r2SCAN+rVV10 run on tin niobate (SnNb2O6) [No. 160] finished: magnetization M = 0.00 μB per atom
r2SCAN meta-GGA run on Li3Rh4H4 [P-6m2] finished: magnetization M = 0.00 μB per atom
r2SCAN meta-GGA run on LaOS [No. 12] finished: magnetization M = 0.00 μB per atom
r2SCAN meta-GGA run on Li4MgSi2 [No. 160] finished: magnetization M = 0.00 μB per atom
r2SCAN meta-GGA run on AuAlSiSe4 [No. 82] finished: magnetization M = 0.00 μB per atom
r2SCAN+rVV10 run on Fe3PdPt2 [No. 65] finished: magnetization M = 1.77 μB per atom
r2SCAN meta-GGA run on K2Lu2SnO6 [Cmcm] finished: magnetization M = 0.00 μB per atom
DFT (PBEsol) run on NaLa3I4 [P-3m1] finished: magnetization M = 0.00 μB per atom
DFT (PBE) run on Ta2B3Se [No. 164] finished: magnetization M = 0.00 μB per atom
r2SCAN meta-GGA run on PrPd5Al2 [No. 139] (remark: 4f moments left out) finished: magnetization M = 0.00 μB per atom
r2SCAN+rVV10 run on BaAlSiF [No. 156] finished: magnetization M = 0.00 μB per atom
r2SCAN meta-GGA run on NaFe2As2 [No. 139] finished: magnetization M = 0.00 μB per atom
r2SCAN meta-GGA run on CsKWO4 [No. 63] finished: magnetization M = 0.00 μB per atom
r2SCAN meta-GGA run on Pd5AlP [No. 123] finished: magnetization M = 0.00 μB per atom
r2SCAN meta-GGA run on Be2Zn2P3 [No. 166] finished: magnetization M = 0.00 μB per atom
r2SCAN meta-GGA run on RbSb2F7 [No. 11] finished: magnetization M = 0.00 μB per atom
r2SCAN meta-GGA run on PtAuO4 [Cmmm] finished: magnetization M = 0.00 μB per atom
r2SCAN+rVV10 run on BaBr2F [No. 64] finished: magnetization M = 0.00 μB per atom
r2SCAN meta-GGA run on Sr3LuAlO6 [R-3c] finished: magnetization M = 0.00 μB per atom
r2SCAN+rVV10 run on CaGeAsBr3 [No. 156] finished: magnetization M = 0.00 μB per atom
r2SCAN meta-GGA run on Ta2AlC MAX phase finished: magnetization M = 0.00 μB per atom
r2SCAN meta-GGA run on SrMgSbAs [No. 129] finished: magnetization M = 0.00 μB per atom
r2SCAN meta-GGA run on TiP-type HfAs [No. 194] finished: magnetization M = 0.00 μB per atom
r2SCAN+rVV10 run on sodium diselenide (NaSe) [No. 194] finished: magnetization M = 0.00 μB per atom
DFT (PBEsol) run on TlBa2BiO6 [No. 225] finished: magnetization M = 0.00 μB per atom
r2SCAN+rVV10 run on Ag2FeGaTe4 [P-4m2] finished: magnetization M = 0.00 μB per atom
DFT (PBEsol) run on Rh2Al3P [No. 115] finished: magnetization M = 0.00 μB per atom
r2SCAN+D4 run on CdI2-type germanium diiodide [No. 164] finished: magnetization M = 0.00 μB per atom
r2SCAN+rVV10 run on K3LiAu2P2 [No. 12] finished: magnetization M = 0.00 μB per atom
r2SCAN meta-GGA run on YZrN2 [P4/mmm] finished: magnetization M = 0.00 μB per atom
r2SCAN meta-GGA run on Mg2PdH6 [No. 225] finished: magnetization M = 0.00 μB per atom
r2SCAN meta-GGA run on LiZrS2 [No. 166] finished: magnetization M = 0.00 μB per atom